Simulation summary

Formula, Symmetry, Case, Functional, Work of adhesion to Pt(111) by r2SCAN [J/m²]
strontium zinc oxide (SrZnO2), "Pnma, no. 62", "partner: Pt(111), face: (0 0 1)", DFT-r2SCAN, 1.25
Zn2MnO3, Pmc21, "partner: Pt(111), face: (1 0 0)", DFT-r2SCAN, 2.26